Calculated properties

## CoCuAl2(110) (space group Fm-3m), film thickness 8.2 Å
HSE results
electron work function: 4.78 eV

## Ca2In3(100) (space group Fdd2), film thickness 5.4 Å
r²SCAN results
electron work function: 3.42 eV

## SrV2O6(010) (space group C2/m), film thickness 5.4 Å
HISS+SOC results
ionization potential: 8.19 eV

## AgInBi (space group Immm), (100) surface, 8.3 Å film
HSE03 results
remark: doubtful: it includes the strain energy of another functional's geometry
γ_surf: 0.53 J/m^2

## Ni3AuSb8 (space group R-3)
HSE results
density of electronic states g(E) within roughly 0.4 eV on either side of the Fermi level: 0.286 states/eV per atom

## In2AlAsSb2 (space group Pm), V_{In}^{0} defect (site 2 of 4), 24-site supercell, all Δμ = 0 relative to the elemental phases
HSE results
remark: doubtful
defect formation energy: 3.08 eV

## Cr5Mn, (100) thin film, t_film ≈ 13 Å, surface ∥ parent {100}_cubic, outermost Cr → Mo
r²SCAN results
density of electronic states g(E) within roughly 0.2 eV on either side of the Fermi level: 0.797 states/eV per atom

## BaPtTeO6(11-20) (space group P312), film thickness 7.9 Å
r²SCAN results
remark: doubtful: the cells may differ in a second way, such as a distortion that only some of them made, so their differences needn't come from the stated change
ionization potential: 5.76 eV